Pb4Na2Rb2SbAs3 (Cm), +1% biaxial strain in the (001) plane by HSE → effective mass of electrons 0.24 mₑ
corundum-type In2O3 (R-3c) by GGA-PBEsol → effective mass of electrons 0.15 mₑ; vs experiment: In2O3 (cubic, Ia-3): electron mass = 0.3 m_e
Xe (P63/mmc), at 3 GPa by HSE06+D3 → effective mass of electrons 0.32 mₑ
C4H3RuO4P (Cc) by r²SCAN+D3(BJ) (remark: doubtful) → effective mass of electrons 4.39 mₑ
C2H6N10O2 (P-1) by rVV10 (remark: doubtful: two programs disagree under rVV10) → effective mass of electrons 4.29 mₑ
KTlO (C2/m), +1.6% uniaxial strain along [100] by vdW-DF → effective mass of electrons 0.41 mₑ
C2N2Te (Cmce), at 1.5 GPa by HLE16 → effective mass of electrons 0.98 mₑ
GaSbO4 (Pnc2) by AM05 (remark: doubtful) → effective mass of electrons 0.19 mₑ
orthorhombic Ta3N5, +1.5% uniaxial strain along [100] by GGA-PBEsol → effective mass of electrons 0.38 mₑ
CdVI4 (C2/m) by vdW-DF-C09 → effective mass of electrons 0.43 mₑ
Mo4ZrHfO16 (C2), -0.5% biaxial strain in the (001) plane by vdW-DF2 → effective mass of electrons 1.68 mₑ
pyrite PtN2, -1.5% biaxial strain in the (111) plane, other dimensions held by r²SCAN+rVV10 → effective mass of electrons 0.66 mₑ
C10Br8N2 (P21/c) by HSE06+D3(BJ) (remark: doubtful) → effective mass of electrons 2.54 mₑ
SnBa2O4 (Fddd) by HSE → effective mass of electrons 0.42 mₑ
Al7AsSb6 (I-4m2) by r²SCAN → effective mass of electrons 0.26 mₑ
TlCs2Cl3 (Immm) by mTASK (remark: doubtful) → effective mass of electrons 0.88 mₑ
MgSbSe2I (C2/m) by GGA-PBEsol → effective mass of electrons 0.26 mₑ
C2H7NS (Cc), at 1.5 GPa by rVV10 → effective mass of electrons 1.16 mₑ
Al3Ga2InAs6 (P3m1), -1.6% uniaxial strain along [11-20] by r²SCAN+D3(BJ) → effective mass of electrons 0.16 mₑ
SnCaC2O6 (R-3), +3% biaxial strain in the (0001) plane by GGA-PBEsol (remark: doubtful) → effective mass of electrons 1.17 mₑ
C7H8N4Te (P21), -2% biaxial strain in the (010) plane by HSE06+D3 (remark: doubtful) → effective mass of electrons 4.32 mₑ
BaSrYFeO6 (F-43m) by GGA-PBEsol (remark: doubtful: the gap is so narrow that the bands may be inverted) → effective mass of electrons 0.76 mₑ
orthorhombic VInO4 by HSE → effective mass of electrons 2.17 mₑ
KLaSn2O6 (I-42m), +2% biaxial strain in the (001) plane, other dimensions held by GGA-PBEsol → effective mass of electrons 0.31 mₑ
Ag3KRb2Sb2 (R-3m), +2% biaxial strain in the (10-10) plane, other dimensions held by r²SCAN (remark: doubtful) → effective mass of electrons 0.37 mₑ
SnNb2O6 (C2/c) by GGA-PBEsol (remark: doubtful) → effective mass of electrons 1.47 mₑ
C3H3BrN2O3 (P21/m) by LDA → effective mass of electrons 3.96 mₑ
CrLiSe2 (R-3m) by HSE03 → effective mass of electrons 0.74 mₑ
CdAs2 (I4122) by HLE17 → effective mass of electrons 0.11 mₑ; vs experiment: electron mass = 0.2 m_e
GaB2NP2 (P3m1), on the lattice of GaB2NAs2 by GGA-PBEsol → effective mass of electrons 0.21 mₑ
Al2Ca2S5 (P-3m1) by r²SCAN+D3(BJ) → effective mass of electrons 0.32 mₑ
CdMgCa2Sr2P4 (Cm) by r²SCAN → effective mass of electrons 0.38 mₑ